Calculations on a neutral missing La atom (site 4 of 5) in AlLa14Y (P4/mmm, no. 123) (32 atoms/cell) with DFT (r2SCAN) yield a mean outward shift of the defect site's first shell of neighbours of -0.049 Å and a largest shift of a host atom of 0.132 Å.

Calculations on an Au-on-Pd substitution in Pd12V (Im-3, no. 204) (1/24 substitution) with DFT (PBEsol) yield a density of states within about 0.4 eV of the Fermi level of 1.207 states/eV per atom.

With v2-sregTM, we obtain for a (110)-oriented surface of GaPdZr2 (P4/mmm, no. 123) (film thickness 6.4 Å) a calculated band gap of 0.00 eV.

Calculations on a (10-10)-oriented surface of AlCu2 (P-3m1, no. 164) (film thickness 14.2 Å) with r2SCAN+D3(BJ)-ATM (remark: doubtful: the cells may differ in a second way, such as a distortion that only some of them made, so their differences needn't come from the stated change) yield a density of states within about 0.2 eV of the Fermi level of 0.299 states/eV per atom.

Calculations on a Ga-on-Ge substitution in Cs3F7Ge (P4/mbm, no. 127) (1/4 substitution) with r2SCAN+D3(BJ) yield a calculated widest gap near the Fermi level of 6.618 eV and a calculated gap between filled and empty levels of 0.000 eV.

With hybrid DFT (HSE06), we obtain for a neutral Sb-on-P antisite in AlInPSb (P3m1, no. 156) (36-atom supercell, elemental reference states) (remark: doubtful: it includes the strain energy of another functional's geometry) a defect formation energy of 0.12 eV.

With DFT (r2SCAN), we obtain for a neutral H interstitial in Na3FeF6 (P21/c) (40-atom cell, from the pure elements) a defect formation energy of 1.09 eV.

With MACE-MPA-0 (machine-learned potential), we obtain for a neutral O interstitial in Sr3IrN3 (P63/m) (28-atom cell, from the pure elements) a defect formation energy of -4.59 eV.

With rev-vdW-DF2, we obtain for AgAu4Pd4 (I4/mmm, no. 139) (remark: doubtful: it includes the strain energy of another functional's geometry) an energy of formation of -0.08 eV per atom.

With hybrid DFT (HSE06), we obtain for a (100)-oriented surface of LaNiP2V (I-4m2, no. 119) (film thickness 5.7 Å) a net moment of 0.40 μB per atom.

Calculations on a Cd-on-Al substitution (14-fold site) in Al3PtRu2 (Cmmm, no. 65) (1/12 substitution) with DFT (r2SCAN) yield a lattice constant a of 4.219 Å, a lattice constant b of 12.66 Å, a lattice constant c of 3.089 Å, a mean distance from the doped site to its 14 nearest neighbours of 2.821 Å and a change in volume per atom of 2.055 %.

With DFT (LDA), we obtain for a (001)-oriented surface of Al12Si (Im-3, no. 204) (film thickness 3.8 Å) a calculated band gap of 0.00 eV.